Calculations on a complex of an arsenic vacancy and arsenic-site nitrogen in GaAs (total magnetization (μB): 0 for q = +3, 1 for q = +2) with HISS (remark: one charge is never the lowest (negative U); this method missed its lab check) yield a (3+/2+) defect level above the top of the valence band of 0.47 eV and a (3+/2+) defect level below the bottom of the conduction band of 1.25 eV.
Calculations on a gain peak (mostly the twist of NH2 bonded to two Si) in the infrared difference spectrum (after less before, reacting groups only, field normal to the surface, 20 cm-1 line width) of the step N-MoF5* + N2H4 → N-MoF4(NHNH2)* + HF (earlier: MoF6 binds at N-H and loses F as HF; one surface proton had also moved) on β-Si3N4(0001) with NH2 and NH coverages of 6.0 and 6.0 nm⁻² (A_cell = 1.5 nm²) with r2SCAN+rVV10 (remark: such values missed their lab check in r2SCAN+rVV10; the product may have lower forms) yield a ν̃_harm of 1132 1/cm.
With DFT (PBEsol), we obtain for antipolar orthorhombic (Pbca) Hf0.5Zr0.5O2 with Ce on 12.5% of the cation sites (clamped to the polar phase's (001) plane at +2% biaxial strain, in its own lowest orientation, one quasi-random Hf14Zr14Ce4O64 cell) (remark: not checked against measurements) a shortest lattice parameter of the pseudocubic cell of 4.984 Å, an intermediate pseudocubic lattice parameter of 5.189 Å and a longest pseudocubic lattice parameter of 5.383 Å.
Calculations on inward diffusion of B at the TiN(100) surface (1.4 B atoms/nm², from its most stable site on the surface to that up to 2.15 Å deep) with RPBE on rescaled rev-vdW-DF2 geometries (remark: not checked against measurements; magnetic, but relaxed without spin; the highest saddle may be that of a move along the surface; the saddle leads to a state with a displaced host atom) yield an overall classical barrier height (ZPE excluded) of 2.38 eV.